First-principles data

orthorhombic Al$_{15}$P$_{11}$Si$_{3}$ (Pmm2, orthorhombic) by r²SCAN => minimum plasma frequency over polarization directions 0.00 eV, middle principal plasma frequency normalised by the highest 1, fraction of incident solar radiation absorbed by a flat surface 70 %, visible light transmission (VLT) at 200 nm film thickness 9 %, plasmonic quality factor −ε$_{1}$/ε$_{2}$ at 555 nm 0.00, optical reflectivity at a wavelength of 555 nm 32 %